ZrHf3S6Se2 (C2/m) by vdW-DF → mh* (harmonic average over directions) 0.320 mₑ
ordered ZnS0.5Te0.5 (I-42d) by HSE06 → theoretical minimum direct band gap 2.418 eV
Cd3PbSeTe3 (Pmm2) by HSE06 (remark: doubtful) → mh* (harmonic average over directions) 0.889 mₑ
CdLaPS (R-3m), +3.6% shear, axes [0001] and [1-100] by SOGGA → energy difference ΔE with respect to the unstrained lattice 3.097 meV atom⁻¹, shear stress τ 1.168 GPa